Compound & Space group & Case & Method & Remark & Result \\
\hline
LuAu3As2 & C2/m & - & r2SCAN & - & electronic DOS in a window of about ±0.4 eV centered on the Fermi energy 0.197 states/eV per atom \\
NbCu7 & Fm-3m & (001) biaxial strain, ε_∥ = +1.6%, ε_⊥ = 0 & r2SCAN & - & degree of spin polarisation around E_F 35.46 % \\
orthorhombic MgSiN2 & Pna21 & at a pressure of 2 GPa & PBEsol & - & hole eff. mass (directional harmonic avg.) 1.401 m_e; median optical excitation energy 8.816 eV \\
BeHgZn2Se4 & R3m & - & PET-OMat-S+D3(BJ) (machine-learned potential) & - & atomic volume 22.7 Å^3/atom \\
Ag2CoSnS4 & I-4 & +0.5% (001) biaxial strain & HSEsol & - & maximum atom-resolved spin moment 2.508 μB \\
C5H5NO & P41212 & at a pressure of 2 GPa & MS1 & - & hole eff. mass (directional harmonic avg.) 3.402 m_e \\
AuAgS4 & P2/c & +3% biaxial strain in the (001) plane & SCAN & - & calculated band gap 0.78 eV \\
TcOF4 & C2/c & - & r2SCAN & doubtful: it includes the strain energy of another functional's geometry & heat of formation -2.07 eV per atom \\
CaTaN2 & I41/amd & - & HSE06 & - & electronic DOS in a window of about ±0.2 eV centered on the Fermi energy 0.258 states/eV per atom \\
K2MnBr4 & I4/mmm & - & TASK & not the ground state; doubtful & effective mass of electrons 1.33 m_e \\
YTiVIr2 & I-4m2 & - & HSE03 & - & calculated band gap 0.00 eV \\
ordered Hf0.8Zr0.2Co & P4/mmm & - & MS-B86bl & - & maximum atom-resolved spin moment 1.345 μB \\
CrPt9Au2 & P4/mmm & constrained to the CrPt9Cu2 lattice & PBEsol+DMFT & - & largest long-lived d-shell local moment in the paramagnetic state 2.790 μB; max. instantaneous d moment 3.208 μB \\
Y2ZnPtO6 & C2/m & - & HSE06 & - & atomic volume 11.9 Å^3/atom \\
C6H8As2 & P21/c & at a pressure of 8 GPa & HSE06+D3(BJ) & - & calculated band gap 1.39 eV \\
Cd5OTe4 & I-4m2 & - & PBEsol & - & atomic volume 29.4 Å^3/atom \\